With PBEsol with spin–orbit coupling, we obtain for trigonal La3As2Te in P-3m1 a ħΩ_p of 3.1 eV, an rms electron speed at E_F of 0.62 ×10⁶ m/s, a logarithmic average phonon frequency ω_log of 15 meV, a λ-weighted rms phonon frequency √⟨ω²⟩ of 16 meV, an EPC constant λ × second moment of the phonon energy ⟨ω²⟩ of 42 meV² and an energy below which phonons contribute 50% of the EPC constant λ of 16 meV. With HSE06 hybrid DFT, we obtain for rhombohedral Mg2MnWO6 in R3 an electronic contribution to the dielectric constant of 4.25, a refractive index n of 2.06, a linear birefringence of 0.012, an electronic zero-frequency reflectivity R(0) of 0.120 and an electronic polarizability α_e of 13.5 Å³ per formula unit. Calculations on monoclinic Zn4MnSe5 in Cm (absolute temperature 300 K) with r2SCAN meta-GGA yield a third- to second-order force ratio F_3/F_2 in percent at classical thermal displacements of 22, a percentage contribution of four-phonon processes to the scattering of heat-carrying phonons of 17 and a percentage of κ_lat carried by phonon coherences of 1. Calculations on electrons in monoclinic Cu2ZnSiSe2S2 in C2 with r2SCAN with spin–orbit coupling yield a highest power factor normalised by the relaxation time at 300 K of 4.5 ×10¹⁰ W/(m K² s), a highest power factor normalised by the relaxation time at 600 K of 17 ×10¹⁰ W/(m K² s) and a highest power factor normalised by the relaxation time at 900 K of 37 ×10¹⁰ W/(m K² s).